Within hybrid DFT (HSE06), Pt on Si's site next to interstitial C in diamond cubic Si [Fd-3m] (charge +1, spin 1/2, about Cs symmetry, nucleus: Si with 4 Si at 2.34 to 2.36 Å, 3.19 Å from the atom with the most spin, mean of 2 alike) (remark: the isotropic part lacks core polarization) is found to have a ²⁹Si principal hyperfine coupling constant (smallest in magnitude) of -31.3 MHz, an intermediate-magnitude principal value of the ²⁹Si hyperfine tensor of -32.4 MHz and a ²⁹Si principal hyperfine coupling constant of largest magnitude of -45.1 MHz.